First-principles data

reactant complex of the gas-phase reaction Si(CH3)2(N(CH3)2)2 + Si(OH)3(Si(OH)3) → Si(CH3)2(N(CH3)2)(Si(OH)3) + Si(OH)3(N(CH3)2), singlet; second reactant: a molecular model of an oxygen vacancy, which is an Si-Si bond; surface modeled: silica
functional: ωB97X-D3(BJ)
Si-N bond length (bond that breaks during the reaction): 1.75 Å
Si–N Mayer BO (bond cleaved in the reaction): 0.96
internuclear distance R(Si-Si) of the bond that undergoes scission: 2.33 Å
Mayer index for the Si–Si bond that undergoes scission: 0.89
silicon–silicon distance for the bond formed by the reaction: 4.38 Å
MBO(Si–Si) for the bond made in the reaction: 0.00

(101)-oriented α-cristobalite SiO₂ with a single-silanol surface concentration of 4.9 × 10¹⁴ cm⁻², C atom (in C8H8O2Ru; bonded to O and Ru; one of 2 alike) of the adsorbed product of the step Ru(chd)(CO)3 → Ru(chd)(CO)2* + CO (chd = 1,3-cyclohexadiene), coverage = 0.61/nm2
functional: r2SCAN ΔSCF on r2SCAN+rVV10 geometries
remark: not checked against measurements; the product may have lower forms
initial-state part of the C 1s shift (relative to C bonded to O and Ru in gaseous Ru(chd)(CO)3): -0.20 eV

AlN(10-10), with one NH2 on each top Al and one H on each top N, Cl atom (in Cl3Ti; bonded to Ti) of the adsorbed product of the step N-H* + TiCl4 → N-TiCl3* + HCl, coverage 1.08 per nm²
functional: r2SCAN on r2SCAN+rVV10 geometries
remark: the product may have lower forms
Bader charge on Cl in the ground state: -0.63 e
Bader charge of Cl with the core hole (hole charge included): 0.08 e
adsorbate's uptake of Bader electrons in response to core ionisation (overstates the charge transfer): 0.28

the reaction Al(CH3CH(CH2)CH3)2Cl* → Al(CH3CH(CH2)CH3)2* + Cl* on Al/Cu-terminated η2-CuAl(001) (axes b < c < a)
functional: rev-vdW-DF2
remark: this method missed its lab check
activation energy from the adsorbed reactant: 0.50 eV
E_TS − E(gas-phase reactant): -1.46 eV

amorphous Ga-Zn-O with Ga:Zn = 5:1, Ga atom (neighbours O at 1.84, 1.89, 1.89, 1.93 and 2.23 Å; nearest metal Ga at 2.86 Å; 3.77 Å from the defect) at an O vacancy (charge +2; the missing O was bonded to 3 Ga; nearest metals Ga at 2.1 Å, Ga at 2.6 Å, Ga at 2.7 Å, Ga at 2.9 Å and Ga at 3.8 Å)
functional: LAK on r2SCAN geometries
remark: such values missed their lab check; a learned potential made the glass; includes a lasting rearrangement of the glass
⁷¹Ga C_Q: -14.9 MHz
asymmetry parameter η of the electric field gradient tensor: 0.70

Ge(110) with a monolayer of H (one on each outermost Ge atom), etch step (*Ge)(*GeH)2Ge• + C2F6(g) → (*Ge)(*GeH)2GeF + CF3(CF2)(g) (the dangling bond taking F from C2F6), 1.36 nm² surface cell
functional: r2SCAN+rVV10
remark: this method missed its lab check on barriers; semilocal DFT tends to lower or remove radicals' barriers
forward barrier from the adsorbed state: 1.26 eV
TS energy relative to isolated reactants: 1.06 eV
reverse activation barrier with respect to the adsorbed final state: 0.89 eV
overall activation energy (maximum energy rise from any state to any later state, desorption included): 1.26 eV

amorphous Al₂O₃ surface with OH at an areal density of 7.2 nm⁻², Cl atom (bonded to Mo) of intact adsorbed MoCl5, coverage = 0.90/nm2
functional: r2SCAN ΔSCF on r2SCAN+rVV10 geometries
remark: its lab check passed, but had no case like this; one small patch, and a learned potential made the glass; the surface is metastable, as it has a lower form; less sure, as electrons probably drifted into a level that the hole pulls down
Cl 2p3/2 core ionization energy (relative to the vacuum level of the surface with no adsorbate, calibrated using one experimental peak): 204.35 eV

amorphous In-Ga-O with In:Ga = 2:1, In atom (neighbours O at 2.11, 2.20, 2.38, 2.39, 2.48 and 2.60 Å; H at 1.75 Å; nearest metal In at 3.06 Å; 1.75 Å from the defect) at interstitial H (charge -1; as H on metal; nearest metals In at 1.7 Å, Ga at 2.6 Å, In at 2.8 Å, In at 3.0 Å and In at 3.4 Å)
functional: HSE06 ΔSCF on r2SCAN geometries
remark: not checked against measurements; a learned potential made the glass; usually not the lowest form at this charge; includes a lasting rearrangement of the glass; without the cell's charged background, about 0.2 eV higher per unit of positive charge
In 3d XPS binding energy shift vs. the mean over In atoms in the defect-free film: 0.02 eV

an As vacancy with added F near the interface of Al2O3 on cation-terminated In0.5Ga0.5As(001), 4.9 Å into the In0.5Ga0.5As from interface 1, the upper cation-terminated (001) face of In0.5Ga0.5As against Al2O3
functional: HSE
remark: one site in one model
net spin moment of the cell at charge +2: 0.00 Bohr magnetons
nearest-neighbor distance of the F atom, to In, charge state +2: 2.181 Å
q_IAO(F), charge state +2: -0.56 e

O diffusion along the Σ3(111)[1-10] symmetric tilt GB in bcc Mo
functional: GGA-PBEsol
remark: the same calculation in r2SCAN missed its lab check
segregation energy relative to the most stable site in bulk Mo (negative = favourable): -2.56 eV

IrSi (space group Pnma), Al migration by the vacancy mechanism, on Si's site, paired with a vacancy of Si, axes b < a < c
functional: optB86b-vdW on r2SCAN geometries
remark: not checked against measurements
impurity–vacancy binding energy (positive if attractive): 0.12 eV

H interstitial defect near the SiO₂–GaN(1-100) interface, 0.1 Å into the amorphous SiO2 from interface 1, bonded to 1 O at charge +1, bonded to 1 Si at charge -1, Fermi level at the VBM of GaN, against H2 molecules
functional: HSE
remark: one site in one model; the H stays a proton, with its electrons on the stack's own atoms; not checked against measurements
formation energy, charge state 0: 0.81 eV

zinc-blende InP (space group F-43m), Mg on In's site next to interstitial H, charge 0, C3v symmetry, local vibrational mode: the 7th highest of 8, in a phonon gap
functional: r²SCAN
remark: its lab check passed, but had no case like this; the cell may be too small
harmonic wavenumber ν̃: 232 cm-1
harmonic frequency with ²⁶Mg replacing ²⁴Mg at the defect's Mg site: 231 cm-1

T-phase (P42/nmc) Hf₀.₅Zr₀.₅O₂ (101) film with 6 layers of metal ions and vacuum on both sides, 3.6 × 3.6 × 5.2 Å cell for indexing, Hf and Zr alternating by plane, bare, 2 In replacing Hf and 1 V_O per 45 Å² cell, dopants in the middle layers of the film
functional: one-shot HSE06 on r2SCAN+rVV10 orbitals and geometries
remark: not checked against measurements; the doped film is only metastable; includes a rearrangement of a face
doping energy per In atom, bixbyite In₂O₃ source and m-HfO₂ sink: 0.517 eV per In

Al₂O₃ on (0001)-oriented GaN, added F atom (bonded to 2 Ga at 1.90 to 1.95 Å with an angle of 142°; 0.4 Å into the GaN from the interface at the Ga face (0001) of GaN) at an N vacancy with added F (charge 0; 0.4 Å into the GaN from the interface at the Ga face (0001) of GaN) in a stack
functional: r2SCAN ΔSCF on HSE06 geometries
remark: atoms' shifts narrowly missed their lab check; one small model of the interface; the glass has partly ordered
F 1s BE referenced to the GaN VBM (calibrated to a single experimental peak): 684.25 eV

otherwise hydrogen-terminated Si(110) surface, reaction Cl* + H* → HCl(g) (recombinative desorption) at two top atoms that face each other across a trough (Si-Cl and Ge-H), 1.25 nm² surface cell
functional: transition-state theory on rev-vdW-DF2//r2SCAN+rVV10
remark: r2SCAN+rVV10 missed its lab check on barriers; the products lie above the transition state
log10 of the rate constant in s⁻¹ at 400 °C: -4.0
log10 of the rate constant in s⁻¹ at 600 °C: 0.2
log10 of the rate constant in s⁻¹ at 800 °C: 2.8
log10 of the rate constant in s⁻¹ at 1000 °C: 4.6